Calculated properties

When Pb on the Lu site in ScLuB2S6 in R-3 (1/4 substitution) is calculated with HSE03 (remark: doubtful), the total spin magnetic moment of the cell is 1 μ_B.

When Ga on the Si site in WSiC2 in P6_3mc (1/8 substitution) is calculated with r2SCAN+D3(BJ)-ATM+SOC (remark: doubtful: it includes the strain energy of another functional's geometry), the ΔE_sub is 1.05 eV.

When the (0 1 0) face of SrSO3 in P2_1/m (d_slab = 15.7 Å) is calculated with DFT (r2SCAN), the surface energy is 0.65 J/m^2.

We ran DFT (PBEsol) on Pb on the Ga site in a sheet of GaSe (at an equibiaxial in-plane strain of +2%, 1 of every 18 replaced) and found that its a-axis length is 3.827 Å, its vertical height h between the lowest and highest atoms is 5.033 Å, its ⟨d⟩ from the doped site to its 4 NNs is 2.779 Å and its areal strain based on area per atom is 0.000 %.

We ran MACE-MPA-0 (machine-learned potential) on a neutral In-on-Sb antisite in In4Sb3P in P-43m (32-atom cell, from the pure elements) and found that its defect formation enthalpy ΔH_f is 0.85 eV.

When VCo2Sn in Fm-3m is calculated with DFT (PBE) (remark: doubtful), the DOS near E_F (about ±0.4 eV) is 0.901 states/eV per atom and the degree of spin polarisation around E_F is 50.15 %.

When Cd on the Al site (site 4 of 6) in ordered AlP0.5As0.5 in P3m1 (1/24 substitution) is calculated with DFT (PBE) (remark: doubtful: the moment doesn't fit the electron count, so bands are partly filled on this k-mesh), the total spin magnetic moment of the cell is 0.552 μ_B and the largest single-site spin moment (m_max) is 0.105 μ_B.

When Al2ZrSrGe2 in Imm2 is calculated with PET-OMAD-S (machine-learned potential) (remark: without LO-TO splitting), the top zone-centre optical mode is 435 cm-1.

We ran DFT (PBE) on Si on the Sb site in Ga4P2AsSb in P3m1 (1/4 substitution) and found that its a-axis length is 4.003 Å, its length of lattice vector c is 13.35 Å, its ⟨d⟩ from the doped site to its 4 NNs is 2.400 Å and its ΔV_atom/V_atom is -2.430 %.

In the lab, bulk GaInO3 (β-Ga2O3 type, C2/m) shows a band gap of 3.3 eV (approximate). When the (0 0 1) face of beta-GaInO3 (d_slab = 17.7 Å) is calculated with r2SCANh, the theoretical band gap is 1.88 eV.

We ran PET-OMat-S+D3(BJ) (machine-learned potential) on a two-dimensional (2D) nanosheet of ordered InSe0.5S0.5 in P-3m1 (1 ML) and found that its cleavage energy E_cl is 0.31 J/m^2.

We ran SevenNet-0 (machine-learned potential) on Hf2Ti5N7 in C2/m and found that its K_0 is 276 GPa.

We ran DFT (PBEsol) on a (0001) film of Co (about 14 Å thick, with Fe for the outermost Co) and found that its work function is 5.04 eV.

When Sn substituting for Ga in GaAlN2 in Pmn21 (1 in 8) is calculated with PET-MAD-S 1.6 (machine-learned potential), the ΔE_sub is 1.66 eV.

Experiment gives K3Sb (cubic, Fm-3m) a band gap of 1.4 eV (p-type). When the (1 1 0) face of cubic K3Sb (d_slab = 11.9 Å) is calculated with PW91, the theoretical band gap is 0.41 eV.

When S on the N site in a sheet of BN (1/16 substitution) is calculated with DFT (r2SCAN), the total spin magnetic moment of the cell is 1 μ_B and the largest single-site spin moment (m_max) is 0.048 μ_B.